Calculated properties

formula & case & functional & remark & isotropic hyperfine parameter A_iso of ¹⁴N [MHz] & ¹⁴N dipolar HFCC A_dip (A∥ = A_iso + 2A_dip) [MHz] \\
\hline
aluminum nitride (AlN) & C–C defect pair (CN–CN), charge -1, spin 1/2, about Cs symmetry, nucleus: N with 4 Al at 1.88 to 1.92 Å, 3.08 Å from the atom with the most spin, mean of 2 alike & r2SCAN on HSE06 geometries & in a test radical the isotropic part was over 25% off the all-electron value & 4.43 & 1.39 \\